DFT-HSE06 gives gamma-YDS a computed smallest direct gap of 6.795 eV.

DFT-HSE06 predicts that Li4BaP2 [R-3m] has a computed smallest direct gap of 2.002 eV.